Simulation summary

## MnP-type NiSi (110) twin boundary with Ru in place of Ni, boundary loaded with 1.47 solute atoms per nm²
DFT-PBEsol results
remark: not checked against measurements
segregation energy from the same sort of site in bulk NiSi (negative if bound) (most stable site): -0.13 eV